Computed values

AgPd2Ba5 (I4/mcm)
functional: r²SCAN
interband ε2 (3 eV): 6.8
interband ε2 (5 eV): 2.7

Cd2HgO3 (Imm2)
functional: r²SCAN
interband ε2 (3 eV): 2.2
interband ε2 (5 eV): 1.8

Zn11AgSc (C2/m)
functional: r²SCAN
interband ε2 (0.5 eV): 84
interband ε2 (0.75 eV): 54
interband ε2 (1 eV): 43
interband ε2 (1.25 eV): 29
interband ε2 (1.5 eV): 25
interband ε2 (2 eV): 25

AlRh2Mg (Fm-3m)
functional: r²SCAN
interband ε2 (0.5 eV): 16
interband ε2 (0.75 eV): 17
interband ε2 (1 eV): 17
interband ε2 (1.25 eV): 15
interband ε2 (1.5 eV): 14
interband ε2 (2 eV): 15

Al2Ga5Ag (P1)
functional: r²SCAN
interband ε2 (0.5 eV): 191
interband ε2 (0.75 eV): 108
interband ε2 (1 eV): 70
interband ε2 (1.25 eV): 57
interband ε2 (1.5 eV): 48
interband ε2 (2 eV): 34

Zn2Ni (Cmcm)
functional: r²SCAN
interband ε2 (3 eV): 14
interband ε2 (5 eV): 7.4

Nb2TaTi5 (Cm)
functional: r²SCAN
interband ε2 (0.5 eV): 107
interband ε2 (0.75 eV): 70
interband ε2 (1 eV): 50
interband ε2 (1.25 eV): 32
interband ε2 (1.5 eV): 23
interband ε2 (2 eV): 19

Ca2Rh4GeAs3 (P-4m2)
functional: r²SCAN
interband ε2 (3 eV): 7.0
interband ε2 (5 eV): 6.1

AlRu3Ge2 (P4/mmm)
functional: r²SCAN
interband ε2 (0.5 eV): 22
interband ε2 (0.75 eV): 7.2
interband ε2 (1 eV): 3.5
interband ε2 (1.25 eV): 2.6
interband ε2 (1.5 eV): 3.7
interband ε2 (2 eV): 10

rock-salt GeSe
functional: r²SCAN
interband ε2 (3 eV): 25
interband ε2 (5 eV): 3.2

MoW (C2/m)
functional: r²SCAN
interband ε2 (3 eV): 24
interband ε2 (5 eV): 26

PdCo4Se8 (F-43m)
functional: r²SCAN
interband ε2 (0.5 eV): 44
interband ε2 (0.75 eV): 45
interband ε2 (1 eV): 16
interband ε2 (1.25 eV): 11
interband ε2 (1.5 eV): 12
interband ε2 (2 eV): 15

Bi2Mg5 (C2/c)
functional: r²SCAN+rVV10
interband ε2 (3 eV): 16
interband ε2 (5 eV): 3.2

ScTi3Rh4 (P4/mmm)
functional: r²SCAN
interband ε2 (3 eV): 18
interband ε2 (5 eV): 12

Ga2Rh2Mg3 (R-3m)
functional: r²SCAN
interband ε2 (3 eV): 11
interband ε2 (5 eV): 7.1

AlZn16Zr2 (R3m)
functional: r²SCAN
interband ε2 (3 eV): 32
interband ε2 (5 eV): 6.6

Pt3La2GeSi4 (P-4m2)
functional: r²SCAN
interband ε2 (3 eV): 15
interband ε2 (5 eV): 8.7

BiCuYb (P63mc)
functional: r²SCAN
interband ε2 (0.5 eV): 24
interband ε2 (0.75 eV): 19
interband ε2 (1 eV): 15
interband ε2 (1.25 eV): 13
interband ε2 (1.5 eV): 11
interband ε2 (2 eV): 12

HgPd5As (P4/mmm)
functional: r²SCAN
interband ε2 (0.5 eV): 23
interband ε2 (0.75 eV): 37
interband ε2 (1 eV): 36
interband ε2 (1.25 eV): 32
interband ε2 (1.5 eV): 28
interband ε2 (2 eV): 22

Al2NiY (Cmmm)
functional: r²SCAN
interband ε2 (0.5 eV): 35
interband ε2 (0.75 eV): 27
interband ε2 (1 eV): 26
interband ε2 (1.25 eV): 20
interband ε2 (1.5 eV): 16
interband ε2 (2 eV): 11

YbU(BO3)2 (R-3)
functional: r²SCAN+U
interband ε2 (3 eV): 0.30
interband ε2 (5 eV): 0.52

Ca3RhC4 (C2/m)
functional: r²SCAN
interband ε2 (3 eV): 8.1
interband ε2 (5 eV): 4.2

Al5Ni4Ta (P4/mmm)
functional: r²SCAN
interband ε2 (3 eV): 12
interband ε2 (5 eV): 9.7

Y6C2NSe3 (C2/m)
functional: r²SCAN
interband ε2 (3 eV): 4.4
interband ε2 (5 eV): 7.2